Calculated properties

With DFT (r2SCAN), we obtain for tetragonal La5Ru2Pt (I4/mcm) an imaginary part of the dielectric constant due to interband transitions at 0.5 eV of 99, an imaginary part of the dielectric constant due to interband transitions at 0.75 eV of 63, an imaginary part of the dielectric constant due to interband transitions at 1 eV of 51, an imaginary part of the dielectric constant due to interband transitions at 1.25 eV of 38, an imaginary part of the dielectric constant due to interband transitions at 1.5 eV of 31 and an imaginary part of the dielectric constant due to interband transitions at 2 eV of 24.

Calculations on SrPd4As2 (Cmmm) with DFT (r2SCAN) yield an imaginary part of the dielectric constant due to interband transitions at 0.5 eV of 42, an imaginary part of the dielectric constant due to interband transitions at 0.75 eV of 38, an imaginary part of the dielectric constant due to interband transitions at 1 eV of 30, an imaginary part of the dielectric constant due to interband transitions at 1.25 eV of 18, an imaginary part of the dielectric constant due to interband transitions at 1.5 eV of 14 and an imaginary part of the dielectric constant due to interband transitions at 2 eV of 12.

Calculations on tetragonal LaMoN3 (P4mm) with DFT (r2SCAN) yield an imaginary part of the dielectric constant due to interband transitions at 0.5 eV of 4.3, an imaginary part of the dielectric constant due to interband transitions at 0.75 eV of 4.5, an imaginary part of the dielectric constant due to interband transitions at 1 eV of 5.3, an imaginary part of the dielectric constant due to interband transitions at 1.25 eV of 5.0, an imaginary part of the dielectric constant due to interband transitions at 1.5 eV of 3.9 and an imaginary part of the dielectric constant due to interband transitions at 2 eV of 3.4.

Calculations on orthorhombic Ca3Pd3Pt (Cmcm) with DFT (r2SCAN) yield an imaginary part of the dielectric constant due to interband transitions at 0.5 eV of 46, an imaginary part of the dielectric constant due to interband transitions at 0.75 eV of 28, an imaginary part of the dielectric constant due to interband transitions at 1 eV of 27, an imaginary part of the dielectric constant due to interband transitions at 1.25 eV of 19, an imaginary part of the dielectric constant due to interband transitions at 1.5 eV of 16 and an imaginary part of the dielectric constant due to interband transitions at 2 eV of 15.

With DFT (r2SCAN), we obtain for orthorhombic Zr4RhC2 (Cmcm) an imaginary part of the dielectric constant due to interband transitions at 3 eV of 13 and an imaginary part of the dielectric constant due to interband transitions at 5 eV of 10.

With DFT (r2SCAN), we obtain for tetragonal EuIr2Si2 (I4/mmm) an imaginary part of the dielectric constant due to interband transitions at 3 eV of 9.0 and an imaginary part of the dielectric constant due to interband transitions at 5 eV of 7.2.

Calculations on tetragonal Sr2AgAu3Al4 (P-4m2) with DFT (r2SCAN) yield an imaginary part of the dielectric constant due to interband transitions at 0.5 eV of 111, an imaginary part of the dielectric constant due to interband transitions at 0.75 eV of 59, an imaginary part of the dielectric constant due to interband transitions at 1 eV of 31, an imaginary part of the dielectric constant due to interband transitions at 1.25 eV of 24, an imaginary part of the dielectric constant due to interband transitions at 1.5 eV of 18 and an imaginary part of the dielectric constant due to interband transitions at 2 eV of 14.

Calculations on orthorhombic Sr2Pt4In3 (Cmce) with DFT (r2SCAN) yield an imaginary part of the dielectric constant due to interband transitions at 0.5 eV of 84, an imaginary part of the dielectric constant due to interband transitions at 0.75 eV of 62, an imaginary part of the dielectric constant due to interband transitions at 1 eV of 44, an imaginary part of the dielectric constant due to interband transitions at 1.25 eV of 30, an imaginary part of the dielectric constant due to interband transitions at 1.5 eV of 20 and an imaginary part of the dielectric constant due to interband transitions at 2 eV of 12.

Calculations on Ti2Ta2Mo3 (C2/m) with DFT (r2SCAN) yield an imaginary part of the dielectric constant due to interband transitions at 3 eV of 21 and an imaginary part of the dielectric constant due to interband transitions at 5 eV of 17.

Calculations on orthorhombic Ba3LaSe4 (Cmmm) with r2SCAN+rVV10 yield an imaginary part of the dielectric constant due to interband transitions at 3 eV of 0.40 and an imaginary part of the dielectric constant due to interband transitions at 5 eV of 5.4.

Calculations on orthorhombic La2Au5Si3 (Ibam) with DFT (r2SCAN) yield an imaginary part of the dielectric constant due to interband transitions at 3 eV of 10 and an imaginary part of the dielectric constant due to interband transitions at 5 eV of 7.7.

With DFT (r2SCAN), we obtain for orthorhombic BaCuInSn2 (Imm2) an imaginary part of the dielectric constant due to interband transitions at 0.5 eV of 70, an imaginary part of the dielectric constant due to interband transitions at 0.75 eV of 37, an imaginary part of the dielectric constant due to interband transitions at 1 eV of 19, an imaginary part of the dielectric constant due to interband transitions at 1.25 eV of 21, an imaginary part of the dielectric constant due to interband transitions at 1.5 eV of 24 and an imaginary part of the dielectric constant due to interband transitions at 2 eV of 24.

With DFT (r2SCAN), we obtain for Sr2RhPd3In4 (P-4m2) an imaginary part of the dielectric constant due to interband transitions at 0.5 eV of 110, an imaginary part of the dielectric constant due to interband transitions at 0.75 eV of 57, an imaginary part of the dielectric constant due to interband transitions at 1 eV of 34, an imaginary part of the dielectric constant due to interband transitions at 1.25 eV of 26, an imaginary part of the dielectric constant due to interband transitions at 1.5 eV of 18 and an imaginary part of the dielectric constant due to interband transitions at 2 eV of 10.

With DFT (r2SCAN), we obtain for Cu2GeF6 (P42/mnm) an imaginary part of the dielectric constant due to interband transitions at 3 eV of 0.91 and an imaginary part of the dielectric constant due to interband transitions at 5 eV of 0.52.

Calculations on tetragonal La2Pd3PtSi4 (P-4m2) with DFT (r2SCAN) yield an imaginary part of the dielectric constant due to interband transitions at 0.5 eV of 67, an imaginary part of the dielectric constant due to interband transitions at 0.75 eV of 44, an imaginary part of the dielectric constant due to interband transitions at 1 eV of 24, an imaginary part of the dielectric constant due to interband transitions at 1.25 eV of 21, an imaginary part of the dielectric constant due to interband transitions at 1.5 eV of 16 and an imaginary part of the dielectric constant due to interband transitions at 2 eV of 12.

With DFT (r2SCAN), we obtain for monoclinic Na5Mg2Tl4 (P2/m) an imaginary part of the dielectric constant due to interband transitions at 0.5 eV of 107, an imaginary part of the dielectric constant due to interband transitions at 0.75 eV of 42, an imaginary part of the dielectric constant due to interband transitions at 1 eV of 22, an imaginary part of the dielectric constant due to interband transitions at 1.25 eV of 17, an imaginary part of the dielectric constant due to interband transitions at 1.5 eV of 12 and an imaginary part of the dielectric constant due to interband transitions at 2 eV of 9.4.

Calculations on cubic CoRuAlGe (F-43m) with DFT (r2SCAN) yield an imaginary part of the dielectric constant due to interband transitions at 3 eV of 13 and an imaginary part of the dielectric constant due to interband transitions at 5 eV of 5.5.

Calculations on Ti4GaAs (P4/mcc) with DFT (r2SCAN) yield an imaginary part of the dielectric constant due to interband transitions at 3 eV of 11 and an imaginary part of the dielectric constant due to interband transitions at 5 eV of 9.0.

Calculations on monoclinic MgPd3As (C2/m) with DFT (r2SCAN) yield an imaginary part of the dielectric constant due to interband transitions at 0.5 eV of 68, an imaginary part of the dielectric constant due to interband transitions at 0.75 eV of 50, an imaginary part of the dielectric constant due to interband transitions at 1 eV of 37, an imaginary part of the dielectric constant due to interband transitions at 1.25 eV of 33, an imaginary part of the dielectric constant due to interband transitions at 1.5 eV of 30 and an imaginary part of the dielectric constant due to interband transitions at 2 eV of 19.

Calculations on tetragonal MgHfPd6 (P4/mmm) with DFT (r2SCAN) yield an imaginary part of the dielectric constant due to interband transitions at 0.5 eV of 28, an imaginary part of the dielectric constant due to interband transitions at 0.75 eV of 14, an imaginary part of the dielectric constant due to interband transitions at 1 eV of 13, an imaginary part of the dielectric constant due to interband transitions at 1.25 eV of 11, an imaginary part of the dielectric constant due to interband transitions at 1.5 eV of 13 and an imaginary part of the dielectric constant due to interband transitions at 2 eV of 26.

With DFT (r2SCAN), we obtain for tetragonal Ti3FeCo2 (P4/mmm) an imaginary part of the dielectric constant due to interband transitions at 0.5 eV of 31, an imaginary part of the dielectric constant due to interband transitions at 0.75 eV of 14, an imaginary part of the dielectric constant due to interband transitions at 1 eV of 12, an imaginary part of the dielectric constant due to interband transitions at 1.25 eV of 16, an imaginary part of the dielectric constant due to interband transitions at 1.5 eV of 20 and an imaginary part of the dielectric constant due to interband transitions at 2 eV of 24.

With DFT (r2SCAN), we obtain for orthorhombic Er3Os (Pnma) an imaginary part of the dielectric constant due to interband transitions at 0.5 eV of 71, an imaginary part of the dielectric constant due to interband transitions at 0.75 eV of 49, an imaginary part of the dielectric constant due to interband transitions at 1 eV of 37, an imaginary part of the dielectric constant due to interband transitions at 1.25 eV of 25, an imaginary part of the dielectric constant due to interband transitions at 1.5 eV of 18 and an imaginary part of the dielectric constant due to interband transitions at 2 eV of 20.

Calculations on LaMg2Ga2 (I4/mmm) with DFT (r2SCAN) yield an imaginary part of the dielectric constant due to interband transitions at 0.5 eV of 38, an imaginary part of the dielectric constant due to interband transitions at 0.75 eV of 45, an imaginary part of the dielectric constant due to interband transitions at 1 eV of 37, an imaginary part of the dielectric constant due to interband transitions at 1.25 eV of 36, an imaginary part of the dielectric constant due to interband transitions at 1.5 eV of 24 and an imaginary part of the dielectric constant due to interband transitions at 2 eV of 19.

With DFT (r2SCAN), we obtain for ZnAs4 (P21/c) an imaginary part of the dielectric constant due to interband transitions at 0.5 eV of 2.1, an imaginary part of the dielectric constant due to interband transitions at 0.75 eV of 2.6, an imaginary part of the dielectric constant due to interband transitions at 1 eV of 4.0, an imaginary part of the dielectric constant due to interband transitions at 1.25 eV of 5.8, an imaginary part of the dielectric constant due to interband transitions at 1.5 eV of 7.2 and an imaginary part of the dielectric constant due to interband transitions at 2 eV of 13.

With DFT (r2SCAN), we obtain for monoclinic Y3IrC4 (C2/m) an imaginary part of the dielectric constant due to interband transitions at 0.5 eV of 40, an imaginary part of the dielectric constant due to interband transitions at 0.75 eV of 37, an imaginary part of the dielectric constant due to interband transitions at 1 eV of 31, an imaginary part of the dielectric constant due to interband transitions at 1.25 eV of 24, an imaginary part of the dielectric constant due to interband transitions at 1.5 eV of 22 and an imaginary part of the dielectric constant due to interband transitions at 2 eV of 13.

Calculations on hexagonal Sr2CaAu6 (P6/mmm) with DFT (r2SCAN) yield an imaginary part of the dielectric constant due to interband transitions at 3 eV of 7.4 and an imaginary part of the dielectric constant due to interband transitions at 5 eV of 4.3.

With DFT (r2SCAN), we obtain for La4AgGa (P4/mcc) an imaginary part of the dielectric constant due to interband transitions at 0.5 eV of 103, an imaginary part of the dielectric constant due to interband transitions at 0.75 eV of 72, an imaginary part of the dielectric constant due to interband transitions at 1 eV of 52, an imaginary part of the dielectric constant due to interband transitions at 1.25 eV of 43, an imaginary part of the dielectric constant due to interband transitions at 1.5 eV of 32 and an imaginary part of the dielectric constant due to interband transitions at 2 eV of 21.

With DFT (r2SCAN), we obtain for tetragonal Fe3Co5 (I4mm) an imaginary part of the dielectric constant due to interband transitions at 3 eV of 18 and an imaginary part of the dielectric constant due to interband transitions at 5 eV of 4.9.

With DFT (r2SCAN), we obtain for orthorhombic WCrRhIr (Pmmm) an imaginary part of the dielectric constant due to interband transitions at 3 eV of 27 and an imaginary part of the dielectric constant due to interband transitions at 5 eV of 11.

With DFT (r2SCAN), we obtain for monoclinic Ca3Rh2Ga4 (C2/m) an imaginary part of the dielectric constant due to interband transitions at 3 eV of 8.3 and an imaginary part of the dielectric constant due to interband transitions at 5 eV of 4.8.

Calculations on Cs2BaOs3O12 (R-3m) with DFT (r2SCAN) yield an imaginary part of the dielectric constant due to interband transitions at 0.5 eV of 3.3, an imaginary part of the dielectric constant due to interband transitions at 0.75 eV of 1.8, an imaginary part of the dielectric constant due to interband transitions at 1 eV of 7.0, an imaginary part of the dielectric constant due to interband transitions at 1.25 eV of 2.2, an imaginary part of the dielectric constant due to interband transitions at 1.5 eV of 1.4 and an imaginary part of the dielectric constant due to interband transitions at 2 eV of 0.16.

With DFT (r2SCAN), we obtain for tetragonal VNiRh2 (P4/mmm) an imaginary part of the dielectric constant due to interband transitions at 3 eV of 25 and an imaginary part of the dielectric constant due to interband transitions at 5 eV of 6.5.